Calculated properties

formula & symmetry & case & method & remark & result \\
\hline
cubic Al$_3$Sc & Pm$\bar{3}$m & Mg atom occupying an Al lattice site & PBEsol on r2SCAN geometries & not checked against measurements & dissolution energy of Mg with elemental bulk Mg and Al as reference states 0.50 eV \\
SiO$_2$(101) (α-cristobalite, 4.9 NH$_2$/nm²) & - & band of the symmetric C-H stretch of CH3 bonded to C (3 modes per cell) at the reacting site after the step N-H* + Hf(NEtMe)4 → N-Hf(NEtMe)3* + HNEtMe, simulation cell of 1.6 nm² & rev-vdW-DF2 & not checked against measurements; one of several forms of this termination; the product may have lower forms & out-of-plane IR intensity per cell 1.4 km/mol \\
the aqueous equilibrium [NbO(C2H4NO2)(OH)2(H2O)] ⇌ [NbO(C2H4NO2)(OH)3]⁻ + H⁺ & - & ligand, in any protonation state: glycinate & r2SCAN-D4/SMD//B3LYP-D4 with no outer waters and a literature proton hydration energy & the same calculation in ωB97M-V/SMD missed its lab check; the method's mean absolute error on like measurements is 4.0 log units & acid ionization constant (pK_a) at 25 °C 8.3 \\
wurtzite CdSe & P63mc & Sb on Cd's site & DFT-HSE06 & a charge may not be stable & PL FWHM (300 K, electron capture, initial charge +2) 0.35 eV \\
hexagonal BaAu$_2$ & P6/mmm & - & r2SCAN + Boltzmann transport with electron-phonon scattering & this method missed its lab check on Hall coefficients for a constant mean free path & 295 K ordinary Hall coeff. (low field, B along a, − for electrons, + for holes) -8.11 ×10⁻¹⁰ m³/C; ordinary part of the weak-field Hall coefficient at 295 K for H//c (R$_H$ < 0 if electron-like) -7.38 ×10⁻¹⁰ m³/C; ordinary Hall effect (OHE) coefficient averaged over orientations at 295 K (weak field, negative for electrons) -7.87 ×10⁻¹⁰ m³/C; 295 K Hall mobility calculated from directional means (phonon scattering only) 43 cm2/V·s \\
Nb(CH$_3$O)$_2$* dissociation to Nb(CH$_3$O)* + CH$_3$O* on NbSi$_2$(10$\bar{1}$2)-Si & - & - & harmonic transition-state theory on RPBE//rev-vdW-DF2 & the saddle has no imaginary mode on a rigid slab & log₁₀ of the forward rate constant k$_f$ (s⁻¹) at 200 °C 12.7; log₁₀ of the forward rate constant k$_f$ (s⁻¹) at 300 °C 12.7; log₁₀ of the forward rate constant k$_f$ (s⁻¹) at 400 °C 12.7; log10 k$_b$ (s⁻¹ per site, unit coverages) at 300 °C 9.7 \\
a-InGaZnO (In:Ga:Zn = 1:1:2) & - & O atom (neighbours Ga at 1.87 Å (which has 3 O), Zn at 1.90 Å (3 O), In at 2.11 Å (5 O); 2.89 Å from the defect) at an O vacancy (charge +1; the missing O was bonded to 2 In, 1 Ga and 1 Zn; nearest metals Ga at 1.9 Å, In at 2.1 Å, Zn at 2.5 Å, In at 2.7 Å and Ga at 3.0 Å) & DFT-r2SCAN & not checked against measurements; a learned potential made the glass; this form is never the stable one in HSE06 & oxygen-17 isotropic hyperfine coupling (HFC) -51.4 MHz; ¹⁷O hyperfine coupling A$_{xx}$ (smallest-magnitude principal value) -43.5 MHz; principal ¹⁷O HFCC (middle in magnitude) -43.7 MHz; largest-magnitude principal value of the ¹⁷O hyperfine tensor -67.1 MHz \\
aluminum monovacancy on the mixed aluminum–ruthenium termination of Os$_2$Al$_3$-type Ru$_2$Al$_3$(103) & - & ideal surface with the energetically preferred termination & RPBE & the same calculation in r2SCAN missed its lab check on pure metals' adatoms; a lower path may exist; uses lower magnetic states in which it wasn't relaxed & migration barrier across [010] 1.67 eV; sum of formation and migration energies for diffusion across [010], stoichiometric composition at 300 °C 2.46 eV \\
tetragonal Mo$_5$Si$_3$ & I4/mcm & (101) facet, outer planes as cut: Mo/Si/Mo/MoSi at depths of 0.0/0.4/0.6/0.8 Å, axes: 9.7 × 9.7 × 4.9 Å & optB88-vdW//rev-vdW-DF2 & not checked against measurements & E$_{vac}$ − E$_F$ 4.7 eV \\
zinc-blende ZnTe & - & Sn atom occupying a Zn lattice site & r2SCAN+rVV10 & - & shortest Sn–Zn bond length, q = -2 2.61 angstrom; off-centre displacement of the Sn atom at charge -2 1.15 angstrom \\
the aqueous cleavage of the Si-O bond of Si(OH)2-O in the ring Si(OH)2O(Si(OH)2O)2 (a cluster model of strained SiO2) by OH⁻ & - & 3 further explicit waters, etchant at 1 mol/L, an alternative to the lowest path found, associative path & PBE0-D3(BJ)/SMD//B3LYP-D4 & this method missed its lab check & overall free-energy barrier ΔG‡ (25 °C, largest climb from the reactants or any earlier minimum) 62.7 kJ/mol \\
the reaction cyclo[CCCH2CCCHCHCH]* → CH2CCCHCHCHCC* on Al/Ir-terminated IrAl(110) & - & - & r2SCAN+rVV10//rev-vdW-DF2 & the same calculation in rev-vdW-DF2 missed its lab check; the barrier may be too low, as DFT didn't follow the whole path & intrinsic activation energy of the surface step, from the adsorbed reactant 1.15 eV \\
hexagonal Ti & P6$_3$/mmc & B interstitial defect, most stable position, B coordination: 6 Ti & DFT-r2SCAN & - & d$_{min}$(B-Ti) 2.16 angstrom; distance between the B atom and the closest Ti site of the perfect lattice 2.05 angstrom \\
InGaZnO$_4$ in a low-density amorphous state at 5.24 g/cm³ & - & In atom (neighbours O at 2.06, 2.12, 2.13, 2.24, 2.27 and 2.60 Å; nearest metal Ga at 3.11 Å; 4.0 Å from the defect) at an O vacancy holding one H (charge 0; as H on metal; the missing O was bonded to 2 Ga and 1 Zn; nearest metals Ga at 1.8 Å, Ga at 2.0 Å, Zn at 2.3 Å, In at 3.4 Å and In at 3.9 Å) & LAK on r2SCAN geometries & not checked against measurements; a learned potential made the glass; it may ionize in a larger cell; the isotropic part lacks core polarization; this form is never the stable one in HSE06 & isotropic hyperfine constant A$_{iso}$ of ¹¹⁵In 59.4 MHz; smallest-magnitude eigenvalue of the In-115 hyperfine matrix 58.5 MHz; ¹¹⁵In A-tensor principal value (middle by absolute value) 58.8 MHz; ¹¹⁵In hyperfine interaction along the principal axis of strongest coupling 61.0 MHz \\
4H-SiC & - & complex of an O atom occupying a C lattice site and an O atom occupying a C lattice site, 4H, q = 0, C site (4 × Si at 1.88–1.90 Å) & DFT-r2SCAN & such values missed their lab check; the frozen core may make Si's shifts 10 to 20% too large & defect-induced change in the 2p binding energy of one silicon atom 1.6 Å from the center of the defect (initial-state model, relative to the perfect crystal) -0.21 eV; defect-induced change in the 2p binding energy of one silicon atom 2.2 Å from the center of the defect (initial-state model, relative to the perfect crystal) 0.66 eV; defect-induced change in the 2p binding energy of one silicon atom 2.3 Å from the center of the defect (initial-state model, relative to the perfect crystal) 1.18 eV; defect-induced change in the 2p binding energy of one silicon atom 2.5 Å from the center of the defect (initial-state model, relative to the perfect crystal) 0.93 eV; defect-induced change in the 2p binding energy of one silicon atom 2.6 Å from the center of the defect (initial-state model, relative to the perfect crystal) -0.57 eV; defect-induced change in the 2p binding energy of one silicon atom 3.2 Å from the center of the defect (initial-state model, relative to the perfect crystal) 0.01 eV \\
W(110) (clean surface) & - & tetraisopropoxohafnium adsorbed on a full inhibitor layer of acetylacetone (enol) (bound by Hacac → C5H7O2* + ½ H2; 2.7 per nm²), supercell area of 1.48 nm² & optB88-vdW//r2SCAN+rVV10 & not checked against measurements & molecular E$_{ads}$, negative for exothermic adsorption -1.15 eV \\